## Si-terminated C54-TiSi$_2$(111) surface with adsorbed cyclo[CCHCHCHCHCH]
rev-vdW-DF2 results
remark: this method missed its lab check
formation energy relative to CH$_4$(g) and H$_2$(g): 6.14 eV

## the reaction NH3* + O* → NH2* + OH* on Si-terminated NiSi2(111)
RPBE//rev-vdW-DF2 results
remark: no saddle, as the path falls straight to the products; the top lies below the separated reactants or products
peak energy of the proposed reaction pathway with respect to the separately adsorbed reactants: -0.59 eV

## the gas-phase dissociative ionization e⁻ + SiBr3 → SiBr2 + Br⁺ + 2 e⁻
ωB97M-V//ωB97X-D3(BJ) results
remark: not checked against measurements
thermochemical threshold at 0 K: 13.70 eV

## WO2I2 adsorbed on Si-terminated tetragonal WSi2(112)
detailed balance with unit sticking on optB88-vdW//rev-vdW-DF2 results
remark: the same calculation in rev-vdW-DF2 missed its lab check on binding energies; the surface itself rearranges; some starts fell apart, so it may be short-lived
log10(k$_d$/s⁻¹) for desorption at 200 °C: -15.0
log10(k$_d$/s⁻¹) for desorption at 300 °C: -9.2
log10(k$_d$/s⁻¹) for desorption at 400 °C: -5.1

## the gas-phase reaction PH2(tBu) → PH3 + Me2C=CH2
ωB97M-V//PBE0-D3(BJ) results
remark: not checked against measurements
ΔH‡_298K for a single step: 289.4 kJ/mol
one-step free-energy barrier, ΔG‡, at T = 298 K and p = 1 bar: 285 kJ/mol
one-step free-energy barrier, ΔG‡, at T = 500 K and p = 1 bar: 282 kJ/mol
one-step free-energy barrier, ΔG‡, at T = 700 K and p = 1 bar: 280 kJ/mol

## layered hexagonal (held flat) GaN with Sc on 50% of the cation sites, with the dopants filling adjacent basal planes in turn, stress-free, Ga24Sc24N48 cell
r2SCAN results
a-axis length: 3.587 angstrom
lattice constant c: 4.370 angstrom

## the aqueous cleavage of the Si-H bond of SiH(SiH3)2-H (a cluster model of silicon) by F⁻, 4 further explicit waters, etchant at 1 mol/L, associative path
ωB97M-V/C-PCM//B3LYP-D4 results
remark: this method missed its lab check
maximum Gibbs energy rise from the reactants or any minimum to a later transition state at 25 °C: 110.2 kJ/mol
log10(k$_{Eyring}$/s⁻¹) per bond at 25 °C with 1 mol/L etchant: -6.5

## isolated Ar⁰–I⁰ atom pair, head-on approach along the lowest potential curve found, at the stated c.m. energy
scalar-relativistic LDA results
remark: not checked against measurements
distance of closest approach r$_0$ at E = 1 eV: 2.365 angstrom
distance of closest approach r$_0$ at E = 3 eV: 2.113 angstrom
distance of closest approach r$_0$ at E = 10 eV: 1.787 angstrom
distance of closest approach r$_0$ at E = 30 eV: 1.473 angstrom
distance of closest approach r$_0$ at E = 100 eV: 1.153 angstrom
distance of closest approach r$_0$ at E = 300 eV: 0.859 angstrom